Computed values

Within DFT (r2SCAN), CaIn2TiO6 (#146) is found to have a NN Ti–O separation of 1.94 Å, a NN In–O separation of 2.09 Å and a NN Ca–O separation of 2.24 Å.